DFT results

According to PBEsol, Cu₄NH in P4̄3m (biaxially strained by +2.4% in the (001) plane) has a density of 6.985 g/cm³, a mean distance to the nearest neighbour of 1.662 Å, a shortest distance from N to its first shell of neighbours of 1.841 Å, a longest distance from N to its first shell of neighbours of 1.841 Å and a strain normal to the (001) plane of -4.084 %.

According to HSE06, EuGaO₃ in C2/m (uniaxially strained by +1.6% along [100], zero transverse strain) has a largest spin moment on one atom of 5.910 μB.

According to PBE+U, LiFeTaO4 in P4122 has a net magnetic moment of 0.00 μB/atom.

According to PBE, Mn₂AlSb in P2₁ has a volume of 15.2 Å³/atom.

According to WC, Pt3NiGeSi3 in Pm (at 16 GPa) has a density of states within about 0.2 eV of the Fermi level of 0.244 states/eV per atom.

According to Stillinger-Weber (force field), CdZn₂SeTe₂ in P3m1 has an elastic constant C44 of 23.82 GPa, a Poisson's ratio (Hill average) of 0.314, a longitudinal speed of sound in a polycrystal of 3.903 km/s, a transverse speed of sound in a polycrystal of 2.033 km/s and an elastic Debye temperature of 222.9 K.

At the HSEsol level, In₂GaTlTe₆ in P6̄m2 shows a calculated band gap of 0.00 eV.

At the PBE level, Mn6CdGaC2 in P4/mmm shows a density of 7.562 g/cm³, a mean distance to the nearest neighbour of 2.096 Å, a lattice constant a of 3.875 Å, a lattice constant c of 7.836 Å and a mean distance from the Cd site to its 12 nearest neighbours of 2.842 Å.

According to PBE, Be2Zn2STe3 in Cm (+3% biaxial strain in the (001) plane) has a calculated band gap of 1.22 eV.

At the PBEsol level, K₂WCl₆ in Fm3̄m shows a density of states within about 0.2 eV of the Fermi level of 0.924 states/eV per atom.

At the PBE level, In₈N₇As in Cm (remark: doubtful: the k-mesh, or the interpolation on it, may be too coarse) shows a lattice constant a of 24.84 Å, a lattice constant b of 3.626 Å, a lattice constant c of 6.400 Å, a density of 6.503 g/cm³, a mean distance to the nearest neighbour of 2.212 Å and a β of the conventional cell of 104.8 °.

According to PBEsol, W2MoCrN4 in P-3m1 (-0.75% uniaxial strain along [11-20]) (remark: doubtful) has a density of states within about 0.2 eV of the Fermi level of 0.455 states/eV per atom, an energy relative to the unstrained cell of 1.052 meV/atom and a uniaxial stress, positive in tension of -4.481 GPa.